DFT results

We ran PBEsol on Ta8NiB6 in Amm2 (middle pair) and found that its density of states within about 0.4 eV of the Fermi energy is 0.499 states/eV per atom and its pairwise interaction energy ΔE_int (positive = repulsive) is -0.659 eV.

We ran mBEEF on a Zr atom occupying a La lattice site (Zr_La) in LaY2AlC in P2/m (sublattice concentration 1/6) and found that its density of states within about 0.4 eV of the Fermi energy is 0.333 states/eV per atom.

When a neutral Rh-site vacancy (V_Rh) in Fe4RhPt in F-43m (24-atom simulation cell) is calculated with revTPSS, the density of states within about 0.4 eV of the Fermi energy is 0.919 states/eV per atom, the spin polarization near E_F is 1.48 %, the net spin magnetization integrated over the cell is 44.74 μ_B and the highest spin magnetic moment among all atomic sites is 2.540 μ_B.

When a neutral As-site vacancy (V_As) (site 2 of 3) in Zr2CuAs4 in P-4m2 (28-atom simulation cell) is calculated with LDA, the density of states within about 0.4 eV of the Fermi energy is 0.278 states/eV per atom.

When LaNi2AsN in Cmcm is calculated with PBEsol, the density of states within about 0.4 eV of the Fermi energy is 0.688 states/eV per atom.

We ran HSE06 on Cd substituting for Mg in MgHfBi in I4/mmm (25% Cd) and found that its density of states within about 0.4 eV of the Fermi energy is 0.357 states/eV per atom.

When RuCo2PtAl4 in P4/mmm is calculated with PBEsol, the density of states within about 0.4 eV of the Fermi energy is 0.380 states/eV per atom.

When a neutral Zr antisite on the Ge site (Zr_Ge) in Zr2Cu2GeSiSb2 in P-4m2 (32-atom simulation cell) is calculated with vdW-DF-cx, the density of states within about 0.4 eV of the Fermi energy is 0.393 states/eV per atom.

We ran HSE06 on a neutral Sc vacancy (next to 5 Hf, 2 Sc and 5 Zr) in Sc3Hf4Zr4 in P-1 (44-atom cell) and found that its density of states within about 0.4 eV of the Fermi energy is 0.987 states/eV per atom.

We ran TM on a Cu atom occupying an Al lattice site (Cu_Al) (6-fold site) in delta-Al3Ni2 (sublattice concentration 1/18) and found that its density of states within about 0.4 eV of the Fermi energy is 0.346 states/eV per atom.

When a Co atom occupying a Rh lattice site (Co_Rh) in TiIr6Rh in Fm-3m (sublattice concentration 1/4) is calculated with HSE06, the density of states within about 0.4 eV of the Fermi energy is 0.597 states/eV per atom, the spin polarization near E_F is -9.90 % and the highest spin magnetic moment among all atomic sites is 2.319 μ_B.

We ran SG4 on Ba3MgAg3 in P-1 and found that its density of states within about 0.4 eV of the Fermi energy is 0.696 states/eV per atom.

When an In atom occupying an Al lattice site (In_Al) in CaAu8Al4 in C2/m (sublattice concentration 1/8) is calculated with r²SCAN+D3(BJ)-ATM, the density of states within about 0.4 eV of the Fermi energy is 0.302 states/eV per atom.

We ran PBEsol on Mo2RuAl5 in P4/mmm and found that its density of states within about 0.4 eV of the Fermi energy is 0.725 states/eV per atom.

We ran MS-PBEl on Mo3Ir in Pm-3n and found that its density of states within about 0.4 eV of the Fermi energy is 1.066 states/eV per atom.

When a Cr atom occupying a Fe lattice site (Cr_Fe) in FeCuGe4 in Fmmm (sublattice concentration 1/4) is calculated with r²SCAN, the density of states within about 0.4 eV of the Fermi energy is 0.437 states/eV per atom.

We ran BEEF-vdW on a Ca atom occupying an Ir lattice site (Ca_Ir) in iridium oxide (IrO2) in P42/mnm (sublattice concentration 1/8) and found that its density of states within about 0.4 eV of the Fermi energy is 0.580 states/eV per atom.

When a neutral B interstitial in Ta2NbN3 in P63/mmc (48-atom cell) is calculated with HSE06, the density of states within about 0.4 eV of the Fermi energy is 0.238 states/eV per atom.

When a neutral Pt-on-Te antisite (site 2 of 2) in Pt2Se3Te in P1 (36-atom cell) is calculated with r²SCAN+D3(BJ), the density of states within about 0.4 eV of the Fermi energy is 0.215 states/eV per atom.

When a La atom occupying an Y lattice site (La_Y) (15-fold site) in Y5Sb3 in P63/mcm (sublattice concentration 1/20) is calculated with SOGGA11, the density of states within about 0.4 eV of the Fermi energy is 0.839 states/eV per atom.

We ran SOGGA on Ti2In in I4/mmm and found that its density of states within about 0.4 eV of the Fermi energy is 0.994 states/eV per atom.

We ran HSE06 on a Zn atom occupying an As lattice site (Zn_As) in BaRh2SnAs in I4mm (sublattice concentration 1/5) and found that its density of states within about 0.4 eV of the Fermi energy is 0.294 states/eV per atom.

When a P atom occupying a Se lattice site (P_Se) (site 2 of 2) in Sc4Se3S in Cmmm (sublattice concentration 1/12) is calculated with HSEsol, the density of states within about 0.4 eV of the Fermi energy is 0.400 states/eV per atom.

We ran PBEsol on Y2Au2Pb in P42/mnm (remark: doubtful) and found that its density of states within about 0.4 eV of the Fermi energy is 0.463 states/eV per atom.

We ran mBEEF on a Bi atom occupying a Ge lattice site (Bi_Ge) (5-fold site) in Y2TaPt4Ge3 in C222 (sublattice concentration 1/9) and found that its density of states within about 0.4 eV of the Fermi energy is 0.502 states/eV per atom.

We ran SOGGA on 211 MAX phase Ti2AlC and found that its density of states within about 0.4 eV of the Fermi energy is 0.396 states/eV per atom.

When C substituting for N (site 4 of 5) in Ga5AlN5P in Cm (6.67% C) is calculated with PBEsol, the density of states within about 0.4 eV of the Fermi energy is 0.027 states/eV per atom.

When a Te atom occupying a Cu lattice site (Te_Cu) (site 1 of 2) in tetragonal Cu3AsS4 (sublattice concentration 1/12) is calculated with HSE06, the density of states within about 0.4 eV of the Fermi energy is 0.267 states/eV per atom.

When Au4CuSn3 in P-6m2 is calculated with PBEsol, the density of states within about 0.4 eV of the Fermi energy is 0.389 states/eV per atom.

We ran r²SCAN on a neutral Fe-site vacancy (V_Fe) in HfFe4Pd in F-43m (24-atom simulation cell) and found that its density of states within about 0.4 eV of the Fermi energy is 0.690 states/eV per atom, its spin polarization near E_F is -53.97 %, its net spin magnetization integrated over the cell is 36.48 μ_B and its highest spin magnetic moment among all atomic sites is 2.788 μ_B.

When a neutral N-site vacancy (V_N) in Ca6Mg2N in Fm-3m (36-atom simulation cell) is calculated with rMS-RPBEl, the density of states within about 0.4 eV of the Fermi energy is 0.788 states/eV per atom.

When a Ga atom occupying an Ir lattice site (Ga_Ir) in IrAl3 in P63/mmc (doped with 5.56% gallium) is calculated with PBEsol, the density of states within about 0.4 eV of the Fermi energy is 0.249 states/eV per atom.